First-principles data

Compound  Case  Method  Remark  ΔE relative to the polar Pca2_1 film [meV per formula unit]
charge-compensated Sc-doped tetragonal HfO2 (P42/nmc) with Sc on 6.25% of cation sites and vacancies on 1.56% of O sites  ε_xx = ε_yy = +3% referred to the polar phase's (111) plane, this phase's own lowest-energy orientation, one SQS realization, Hf30Sc2O63  r²SCAN+rVV10  this method missed its lab check; the tetragonal cell is distorted, and is tetragonal only on average  5.0
charge-compensated Nd-doped tetragonal ZrO2 (P42/nmc) with Nd on 6.25% of cation sites and vacancies on 1.56% of O sites  ε_xx = ε_yy = +2% referred to the polar phase's (001) plane, this phase's own lowest-energy orientation, one SQS realization, Zr30Nd2O63  r²SCAN+rVV10  this method missed its lab check; the tetragonal cell is distorted, and is tetragonal only on average  4.5
Mg-doped monoclinic ZrO2 (P21/c) with Mg on 6.25% of cation sites and charge-compensating vacancies on 3.12% of O sites  ε_xx = ε_yy = 0% referred to the polar phase's (001) plane, this phase's own lowest-energy orientation, one SQS realization, Zr30Mg2O62  HSE06 on r²SCAN+rVV10 geometries  not checked against measurements; the polar phase is strongly distorted  -56.4